First-principles data

GGA-PBEsol gives the (001) surface of TiCuSb (I4/mmm) (6.7 Å film) a specific surface energy of 1.0 J m-2.
r²SCAN gives the (10-10) surface of CrHf₂B₆ (P6/mmm) (d_slab = 9.2 Å) (remark: doubtful: it includes the strain energy of another functional's geometry) a specific surface energy of 3.2 J m-2.
GGA-PBEsol gives the (100) surface of CoPt2Ni (I4/mmm) (7.5 Å film) a specific surface energy of 2.5 J m-2.
HSE12s predicts that the (010) surface of Pt₂La₃Ge₄ (C2/m) (d_slab = 6.5 Å) (remark: doubtful: it includes the strain energy of another functional's geometry) has a specific surface energy of 1.2 J m-2.
PET-OMat-S (machine-learned potential) gives the (001) surface of Zr2AuC (Cmcm) (7.0 Å film) a specific surface energy of 1.6 J m-2.
HSE gives the (110) surface of Pd2Au2Cu (C2/m) (10.6 Å film) (remark: doubtful: it includes the strain energy of another functional's geometry) a specific surface energy of 1.4 J m-2.
DFT-LDA gives the (010) surface of NiSc₂As (Amm2) (d_slab = 7.3 Å) (remark: doubtful: it includes the strain energy of another functional's geometry) a specific surface energy of 1.8 J m-2.
r²SCAN gives the (100) surface of Bi₂Ba₄O (I4mm) (d_slab = 13.0 Å) a specific surface energy of 0.6 J m-2.
rev-vdW-DF2 predicts that the (001) surface of MgBaS₂ (Pnma) (d_slab = 6.9 Å) (remark: doubtful: it includes the strain energy of another functional's geometry) has a specific surface energy of 0.7 J m-2.
HSE gives the (0001) surface of RhIr₂ (P-3m1) (d_slab = 6.6 Å) (remark: doubtful: it includes the strain energy of another functional's geometry) a specific surface energy of 2.5 J m-2.
MS1 gives the (10-10) surface of SnCa₂Te₃ (P-3m1) (d_slab = 11.6 Å) (remark: doubtful: it includes the strain energy of another functional's geometry) a specific surface energy of 0.7 J m-2.
PET-OMAD-S (machine-learned potential) predicts that the (11-20) surface of AgBaSi (P6₃/mmc) (d_slab = 4.4 Å) has a specific surface energy of 0.8 J m-2.
DFT-LDA gives the (100) surface of In₃Ag₈ (C2/m) (d_slab = 4.5 Å) (remark: doubtful: it includes the strain energy of another functional's geometry) a specific surface energy of 1.3 J m-2.
PET-MAD-S 1.6 (machine-learned potential) predicts that the (001) surface of Ru₄YP₂ (P4₂/mnm) (d_slab = 7.5 Å) has a specific surface energy of 2.4 J m-2.
r²SCAN gives the (010) surface of CdTlBr₃ (Pnma) (d_slab = 4.1 Å) a specific surface energy of 0.1 J m-2.
r2SCAN+SOC gives the (110) surface of InPdCa₂ (P4/mmm) (d_slab = 5.0 Å) a specific surface energy of 0.6 J m-2.